EAM (force field) predicts that orthorhombic Pt4AgTi3Cu2 (space group Pmmm, No. 47) (remark: doubtful: the cell and its end members may not have kept one structure) has a Pt4AgCu5–Pt4AgTi5 mixing energy (Pmmm endmembers as reference) of -45.97 meV per atom. HSE06+D3(BJ) predicts that laitakarite (Bi4Se3) (space group R-3m) (-3% uniaxial strain along [1-100]) has a calculated E_gap of 0.00 eV. SevenNet-l3i5 (machine-learned potential) predicts that orthorhombic ordered PbSi0.5Ge1.5 (space group Imm2, No. 44) has a bulk modulus B0 of 50 GPa. HSE06 predicts that orthorhombic BaCd2F6 (space group Immm, No. 71) has a calculated minimum direct band gap of 5.889 eV. PET-MAD-S 1.6 (machine-learned potential) predicts that tetragonal HfTi2Pt4Bi4 (space group I-42m, No. 121) has a cell volume per atom of 23.8 Å³ per atom. HSE06 gives tetragonal TaMo3 (space group P4/nmm, No. 129) a calculated E_gap of 0.00 eV. LDA gives tetragonal sodium zinc arsenate (NaZnAsO4) (space group I-4, No. 82) (remark: doubtful: it relaxed to a cell whose proportions differ from the given one's by over 8%) a formation energy from the elements of -1.64 eV per atom. PBEsol gives monoclinic VWGe2Si2 (space group C2/m, No. 12) a density of states N(E) averaged over approximately EF ± 0.2 eV of 0.352 states/eV per atom, a Hill-averaged shear modulus GH of 152.8 GPa, a modulus of elasticity (Hill average) of 361.0 GPa, an orientationally averaged unscreened plasma frequency of 3.706 eV, a product of resistivity and electron mean free path, averaged over directions of 16.92 10⁻¹⁶ Ω m² and a ν (Hill average) of 0.181.